CuNbO3F [P-1], temperature: 300, mass of: Nb, mass: 184.0 by Boltzmann equation in the hybrid HSE06, with Nb's mass set to 184 => average fractional linewidth Γ/ω at room temperature from the HSE06 phonon BTE with a fictitious mass for one atomic species 2.12 %, wave-like tunneling fraction of κL at room temperature from the HSE06 Boltzmann transport equation with one element's atomic mass altered 6.28 %, 4ph share of the total scattering rate of heat-carrying phonons at room temperature (HSE06 phonon BTE, mass substitution on one element) 12.2 %, MFP above which phonons carry half of the heat at room temperature (HSE06 Boltzmann transport, mass of one element altered) 32.6 nm
Fe13Ge2 [P-1], (110) face by r2SCAN => surface energy per unit area 2.12 J/m²
Ra2Si [Pnma], (001) face by r2SCAN => surface energy per unit area 0.40 J/m²
ordered Mg0.5Zn0.5Se [P-4m2], carriers: electrons by a thermal average over PBEsol's bands (fitted to HSE06's) => HSE06 conductivity effective mass of electrons 0.182 m_0
HgWO4 [C2/c] by r2SCANh, of the electrons alone, at long wavelengths => optical anisotropy Δn 0.246, optical index n 2.105
FeNiAs4 [P2/m] by Meep, on r2SCAN => extinction ratio of the wire-grid polariser at a wavelength of 365 nm 44.8 dB, pass-axis transmittance of the wire grid at 365 nm 61 %
MgGeAs2 [I-42d] by r2SCAN => max. principal κL (300 K, BTE, r2SCAN) 17.08 W m-1 K-1
Sc3GaO6 [R-3] by HSE06 => κ_lat (a axis, 300 K, HSE06 BTE) 12.65 W m-1 K-1, HSE06-BTE κl ∥ b at room temperature 12.65 W m-1 K-1, κL,c (300 K, BTE, HSE06) 11.68 W m-1 K-1, cutoff MFP giving half of the total lattice thermal conductivity at room temperature by the BTE with the HSE06 hybrid functional 61.0 nm, mean phonon thermal conductivity κph at room temperature for isotopically pure material (Boltzmann transport, HSE06) 12.36 W m-1 K-1, fraction of the scattering of heat-carrying phonons arising from four-phonon (4ph) processes in an HSE06 Boltzmann transport calculation at room temperature 3.0 %
Sc3TaCo4 [P4/mmm] by r2SCAN => enthalpy of formation -0.29 eV atom⁻¹
Sr2AuSb [Fm-3m] by r2SCAN+rVV10 => enthalpy of formation -1.05 eV atom⁻¹
Tb2MgTiO6 [P21/c] by r2SCANh (remark: 4f levels left out) => calculated VBM–CBM gap 4.73 eV
Ba3Pt4Bi4 [Immm] by r2SCAN+rVV10 => volume per atom 28.8 Å³ per atom
K2HgSnSe4 [I-42m] by AMSET without the carriers' screening of phonons (r2SCAN's bands fitted to HSE06's, with spin-orbit coupling) => n-type carrier mobility at 900 K computed with AMSET 10 cm²/Vs, n-type PF_max at 900 K calculated with AMSET 9.7 μW/(cm K²), n-type Seebeck coefficient S (10¹⁹ cm⁻³, 900 K, AMSET) -439 μV/K, peak dimensionless figure of merit for electron carriers at 900 K with an assumed phonon thermal conductivity κph 0.64, electron mobility μe at 900 K along the second-highest-mobility axis (AMSET) 6 cm²/Vs, electron POP scattering rate at 900 K (undoped crystal) 372.4 per ps
YRh3Si2 [Imma] by anisotropic Eliashberg theory in r2SCAN => r2SCAN superconducting critical temperature from the anisotropic Eliashberg equations with any spin–orbit coupling (SOC) correction applied 0.0 K
ScGeTe4 [Cmc21] by r2SCAN+rVV10 (remark: without scattering by electrons; metallic, and in good metals electrons carry most of the heat; the lattice part leaves out scattering by electrons, so may be too high) => κL along a at room temperature (BTE, r2SCAN) 3.76 W m-1 K-1, b-axis lattice thermal conductivity at room temperature from the Boltzmann transport equation with r2SCAN 0.61 W m-1 K-1, c-axis κ_lat at room temperature from first-principles Boltzmann transport (r²SCAN) 1.19 W m-1 K-1, isotropic average of the lattice thermal conductivity tensor at room temperature without isotopic disorder (phonon Boltzmann equation, r2SCAN meta-GGA) 1.89 W m-1 K-1, max. principal κL (300 K, BTE, r2SCAN) 3.76 W m-1 K-1
γ-In2Se3 [P61] by derived from AMSET without the carriers' screening of phonons (r2SCAN's bands fitted to HSE06's, with spin-orbit coupling), and from the phonons' Boltzmann equation (r2SCAN+rVV10) => n-type zT_max at 600 K with κ_lat extrapolated from 300 K 0.259